{"compound": "niobium diarsenide", "space_group": "C2/m, #12", "method": "r²SCAN", "net magnetization [μ_B/atom]": 0.0}
{"compound": "AgAl3As2Te2", "space_group": "P-4m2", "method": "HSE", "calculated direct band gap [eV]": 1.63, "calculated band gap including spin-orbit coupling [eV]": 1.47}
{"compound": "LiY2CuSe4", "space_group": "P2/m", "system": "(001) surface", "method": "r²SCAN", "surface energy [J/m^2]": 0.3}
{"compound": "LiMg₉N₂₀Zr₁₀", "space_group": "I-4, #82", "method": "r²SCAN", "net magnetization [μ_B/atom]": 0.0}
{"compound": "rhenium sulfide selenide", "space_group": "F-43m, #216", "system": "(311) facet", "method": "r2SCAN+rVV10", "remark": "may be polar", "surface energy [J/m^2]": 1.2}
{"compound": "C₁₁Sc₄Ti₉", "space_group": "C2/m, #12", "method": "r²SCAN", "ρ [g/cm^3]": 4.35, "signed distance to the hull of all other phases (positive above) [meV/atom]": 26, "atomisation energy per atom [eV per atom]": 6.77, "total DOS at the Fermi energy [per eV per atom]": 0.28}
{"compound": "CuErO₆Y₂", "space_group": "P-1, #2", "method": "r²SCAN", "ρ [g/cm^3]": 6.57, "signed distance to the hull of all other phases (positive above) [meV/atom]": 22}
{"compound": "GeN₈RaSi₅", "space_group": "Cm, #8", "method": "HSE", "V/N [Å^3/atom]": 12}
{"compound": "Ti2Mo2Ru", "space_group": "I4/mmm", "system": "(112) surface", "method": "r²SCAN", "workfunction [eV]": 4.1}
{"compound": "AlRe₃Ti₂", "space_group": "P6₃/mmc, #194", "system": "(0001) facet", "method": "r²SCAN", "surface energy [J/m^2]": 2.5}
{"compound": "CsAcO2", "space_group": "R-3m", "method": "r2SCAN+rVV10", "calculated direct band gap [eV]": 2.76}
{"compound": "CsCl-type cesium iodide", "system": "substitutional tellurium on the iodine site (Te_I)", "method": "r2SCAN+rVV10, against HSE06's band edges", "defect donor level below the conduction band edge [eV]": 3.94, "E_A − E_V of the dopant [eV]": 2.12, "deepest defect level measured from the nearest band edge [eV]": 2.12}
{"compound": "Fe8Al2Si", "space_group": "C2/m", "method": "r²SCAN", "V/N [Å^3/atom]": 12}
{"compound": "AgCsHfTe₃", "space_group": "Cmcm, #63", "method": "r2SCANh", "calculated E_g [eV]": 0.6}
{"compound": "Mo₃N₆Zr", "space_group": "Pmn2₁, #31", "method": "r²SCAN", "ρ [g/cm^3]": 7.13, "signed distance to the hull of all other phases (positive above) [meV/atom]": -53, "atomisation energy per atom [eV per atom]": 6.00, "total DOS at the Fermi energy [per eV per atom]": 0.01}
{"compound": "LaN₄V₂", "space_group": "Cmcm, #63", "method": "r²SCAN", "V/N [Å^3/atom]": 11}